Simulation summary

CaIrO3-type Al2O3 [Cmcm] by r²SCAN+rVV10 → mean electron mass 0.38 electron masses
PrBi2O4Cl [P4/mmm] by r²SCAN, over all directions → mean electron mass 0.29 electron masses
CaBi2S4 [R-3m] by r²SCAN, without spin-orbit coupling, over all directions → mean electron mass 0.34 electron masses
6H-perovskite Ba3MgSb2O9 by HSE06 with spin-orbit coupling where it matters, over all directions → mean electron mass 0.40 electron masses
ZnHfN2 [Pna21] by r²SCAN+rVV10 → mean electron mass 0.49 electron masses
ZrW2O8 [P213] by r²SCAN+rVV10 → mean electron mass 3.16 electron masses
LiSrBS3 [Pnma] by r²SCAN, without spin-orbit coupling, over all directions → mean electron mass 1.12 electron masses
SnIrSe [Pbca] by r²SCAN, over all directions → mean electron mass 2.19 electron masses
Sr2Bi2S5 [P-3m1], carriers: electrons by HSE06 with spin-orbit coupling where it matters → mean electron mass 0.61 electron masses
AgBiS2 [R-3m] by r²SCAN, over all directions → mean electron mass 0.28 electron masses
Zn2BeO3 [Imm2] by r²SCAN, without spin-orbit coupling, over all directions → mean electron mass 0.32 electron masses
AlVO3 [R-3] by r²SCAN+rVV10 → mean electron mass 5.02 electron masses